Calculated properties

With mBEEF, we obtain for FePd4Au (Pmmm) (spins parallel) a largest local magnetic moment (spin contribution) of 3.436 Bohr magnetons.
Calculations on In2Al4As5Bi (P3m1) with PBEsol (remark: without LO-TO splitting) yield a highest phonon wavenumber at q = 0 (without LO–TO splitting) of 359 cm^-1.
Calculations on Mn6Te5S (R3) with r²SCAN yield a magnetization M of 0.00 μB/atom.
With SevenNet-l3i5+D3(BJ) (machine-learned potential), we obtain for CsZnIrCl6 (P312) a c44 of 6.03 GPa, a Poisson's ratio (Voigt–Reuss–Hill average) of 0.358, a longitudinal acoustic velocity (polycrystalline average) of 2.987 km/s, a S-wave velocity of the polycrystalline material of 1.406 km/s and a θD from the mean sound velocity of 153.8 K.
Calculations on Ti5Ir3 (Im-3m) with PBEsol yield a compression modulus of 214 GPa.
With r²SCAN, we obtain for Ba2LaTaO6 (C2/m) (uniaxial strain ∥ [100]: +0.5%) a longest La–neighbour distance in the first coordination sphere of 2.397 Å and an avg. transverse strain εT of -0.146 %.
With r²SCAN, we obtain for SrHOCl (P63mc) a cell volume per atom of 18.6 Å³/atom.
With HISS, we obtain for Mo5Ge3 (I4/mcm) (under +0.75% shear between [100] and [001]) a DOS near EF (about ±0.4 eV) of 0.470 states/eV per atom.
With PET-OMat-S (machine-learned potential), we obtain for V2PdCu (P4/mmm) a compression modulus of 179 GPa.
Calculations on PbGe3Te4 (R3m) (at 2 GPa) with HSE06 yield a cell volume per atom of 28.7 Å³/atom.
With HISS+SOC, we obtain for Ta4IrCu3 (Pmmm) (uniaxial strain ∥ [010]: +0.75%) a theoretical E_gap of 0.00 eV.
Calculations on C4H8N2O2Se (P-1) (biaxially strained by -1% in the (010) plane) with PET-MAD-S 1.6+D3(BJ) (machine-learned potential) yield a cell volume per atom of 9.6 Å³/atom.